Calculated properties

Crystal  System  Theory  Change in the cation's energy on relaxing from the neutral's geometry (the cation is rearranged) [eV]
gaseous Ni(CO)2(NCMe)  name: (acetonitrile)dicarbonylnickel  ωB97M-V//ωB97X-D3(BJ)  -1.67